We ran PBEsol on orthorhombic TiNbCo2Cu (space group Pmc21) (remark: doubtful: the cell and its end members may not have kept one structure) and found that its mixing enthalpy with respect to P4/mbm Ti2Co2Cu and P4/mbm Nb2Co2Cu is 4.554 meV per atom.